Calculations on the decomposition of surface-bound MoO2Cl2 to surface-bound MoOCl2 and O on Mo(110) with 3.6 coadsorbed C2H5 per nm² (A = 1.12 nm²) with harmonic transition-state theory on RPBE//rev-vdW-DF2 (remark: the layer rearranges into a higher form than its reference, and a lower one may exist; may be too fast, as any rise to the separated fragments isn't counted) yield a log10 of the reactive sticking probability at 300 °C, assuming no blocking by the layer of 0.0. Calculations on the reaction CH3OH* → CH2OH* + H* on Ru(0001) precovered with 1.3 hfac per nm² (1.59 nm² cell, hfac: hexafluoroacetylacetonate) with harmonic transition-state theory on r2SCAN+rVV10//rev-vdW-DF2 (remark: the same calculation in rev-vdW-DF2 missed its lab check on clean surfaces' barriers; any barrier to entering the layer is left out) yield a log10 of the reactive sticking probability at 300 °C, assuming no blocking by the layer of 0.0. Calculations on the reaction Ir(EtCp)(CO)2* → Ir(cyclo[C(CHCH3)CHCHCHCH])(CO)2* + H* on Ir(111) precovered with 5.6 NH per nm² (A = 1.61 nm²) with harmonic transition-state theory on r2SCAN+rVV10//rev-vdW-DF2 (remark: the same calculation in rev-vdW-DF2 missed its lab check on clean surfaces' barriers; the layer has a lower arrangement that the search missed; the layer rearranges into a higher form than its reference, and a lower one may exist; the search may have missed a lower arrangement of the layer; may be too fast, as any rise to the separated fragments isn't counted) yield a log10 of the reactive sticking probability at 300 °C, assuming no blocking by the layer of 0.0. With harmonic transition-state theory on rev-vdW-DF2, we obtain for the reaction Rh(MeCp)(chd)* → Rh(chd)* + (MeCp)* on Rh(211) precovered with 1.7 (MeCp) per nm² (1.78 nm² cell, chd: 1,3-cyclohexadiene) (remark: this method missed its lab check on clean surfaces' barriers; the layer has a lower arrangement that the search missed; the barrier may be far too high, as the top wasn't joined to the reactant; no saddle, as the path falls straight to the products; may be too fast, as any rise to the separated fragments isn't counted) a log10 of the reactive sticking probability at 300 °C, assuming no blocking by the layer of 0.0.